Simulation summary

| crystal | space group | system | measured | functional | Curie-Weiss temperature from energy mapping [K] |
|---|---|---|---|---|---|
| MnFe<sub>2</sub>O<sub>4</sub> | Ima2 | transition: Néel | MnFe2O4 (spinel, Fd-3m): Curie-Weiss temperature = 580 K (polycrystal, magnetic susceptibility) | r2SCAN+U fit to orders | -1176 |